First-principles data

* ordered inverse spinel SnZn2O4 in P4122, Ti_i: r²SCAN with HSE06 band edges (remark: a lower state may be missing; a further charge may be stable) minimum stable charge state 3 e